r2SCAN molecular dynamics run on pristine Cu(111) after an uptake of 9.1 F atoms nm⁻², recoil ejection of Cu from the surface, Cu kicked along the outward surface normal, bonded to the surface by 9 Cu-Cu and 2 Cu-F bonds, 1.33 Å beneath the topmost atom, 0.66 nm² supercell, T = 0 K (remark: not checked against measurements) finished: estimated outward kinetic energy of the ejected Cu atom after a recoil of 6.768 eV = 1.28 eV